{"formula": "Pt2GeSi (100)", "sg": "Pmn2_1", "case": "7.2 Å thin film", "xc": "DFT-PBEsol", "mean distance to the nearest neighbour [Å]": 2.408, "distance between the film's outermost nuclei [Å]": 5.780, "shortest distance between two atoms [Å]": 2.347}
{"formula": "CrB-type SrSi", "sg": "Cmcm", "case": "(100) surface, 9.6 Å film", "xc": "DFT-PBE", "mean distance to the nearest neighbour [Å]": 2.843, "distance between the film's outermost nuclei [Å]": 7.487, "shortest distance between two atoms [Å]": 2.415}
{"formula": "anti-CdI2-type dititanium monoxide (10-10)", "sg": "P-3m1", "case": "12.9 Å thin film", "xc": "DFT-PBE", "mean distance to the nearest neighbour [Å]": 2.093, "distance between the film's outermost nuclei [Å]": 11.59, "shortest distance between two atoms [Å]": 2.000}
{"formula": "Ti2Zr (10-10)", "sg": "P6/mmm", "case": "12.1 Å thin film", "xc": "DFT-PBEsol", "mean distance to the nearest neighbour [Å]": 2.726, "distance between the film's outermost nuclei [Å]": 10.56, "shortest distance between two atoms [Å]": 2.573}
{"formula": "alpha-molybdenum(IV) telluride", "case": "2D form, 3 layers thick", "xc": "rev-vdW-DF2", "mean distance to the nearest neighbour [Å]": 2.730, "height between the outermost atoms [Å]": 17.70, "mean spacing of the layers [Å]": 7.036}
{"formula": "Al3As2Sb (100)", "sg": "Imm2", "case": "4.1 Å thin film", "xc": "DFT-PBEsol", "mean distance to the nearest neighbour [Å]": 2.444, "distance between the film's outermost nuclei [Å]": 2.980, "shortest distance between two atoms [Å]": 2.402}
{"formula": "Cs2SnI6 (dicesium tin hexaiodide)", "sg": "Fm-3m", "case": "(111) slab, 6.7 Å thin film", "xc": "DFT-r2SCAN", "mean distance to the nearest neighbour [Å]": 3.130, "distance between the film's outermost nuclei [Å]": 3.344, "shortest distance between two atoms [Å]": 2.890}
{"formula": "cubic Ag2O", "sg": "Pn-3m", "case": "(111) surface, 10.9 Å film", "xc": "DFT-r2SCAN", "mean distance to the nearest neighbour [Å]": 2.059, "distance between the film's outermost nuclei [Å]": 9.559, "shortest distance between two atoms [Å]": 2.028}
{"formula": "alpha-cristobalite-like carbon dioxide (100)", "case": "6.0 Å thin film", "xc": "DFT (LDA)", "mean distance to the nearest neighbour [Å]": 1.288, "distance between the film's outermost nuclei [Å]": 5.727, "shortest distance between two atoms [Å]": 1.184}
{"formula": "MoTaN (100)", "sg": "P4/nmm", "case": "4.6 Å thin film", "xc": "DFT-PBE", "mean distance to the nearest neighbour [Å]": 2.059, "distance between the film's outermost nuclei [Å]": 3.086, "shortest distance between two atoms [Å]": 1.996}
{"formula": "orthorhombic calcium titanium trioxide (001)", "case": "5.3 Å thin film", "xc": "DFT-PBEsol", "mean distance to the nearest neighbour [Å]": 1.931, "distance between the film's outermost nuclei [Å]": 4.475, "shortest distance between two atoms [Å]": 1.768}
{"formula": "alpha-ZrSi", "sg": "Pnma", "case": "(001) surface, 5.3 Å film", "xc": "DFT-r2SCAN", "mean distance to the nearest neighbour [Å]": 2.564, "distance between the film's outermost nuclei [Å]": 4.128, "shortest distance between two atoms [Å]": 2.406}
{"formula": "TaNbAs4", "sg": "Cm", "case": "(010) surface, 5.1 Å film", "xc": "DFT-r2SCAN", "mean distance to the nearest neighbour [Å]": 2.546, "distance between the film's outermost nuclei [Å]": 3.948, "shortest distance between two atoms [Å]": 2.436}
{"formula": "MoP", "case": "(10-10) film, about 8 Å thick, with C for the outermost P", "xc": "DFT (LDA)", "mean distance to the nearest neighbour [Å]": 2.269, "height between the outermost atoms [Å]": 6.160, "distance from a replaced site to the nearest atom of the rest of the film [Å]": 2.143}
{"formula": "HfZrO4 (hafnium zirconate)", "sg": "Pc", "case": "(010) slab, 10.5 Å thin film", "xc": "DFT-r2SCAN", "mean distance to the nearest neighbour [Å]": 2.009, "distance between the film's outermost nuclei [Å]": 10.14, "shortest distance between two atoms [Å]": 1.983}
{"formula": "Sc6Se3Te4S2", "case": "sheet", "xc": "DFT-PBEsol", "mean distance to the nearest neighbour [Å]": 2.637, "height between the outermost atoms [Å]": 6.559, "lattice constant a [Å]": 6.779, "lattice constant b [Å]": 11.76, "mean distance from Te to its 3 nearest neighbours [Å]": 2.877, "mean distance from S to its 3 nearest neighbours [Å]": 2.632}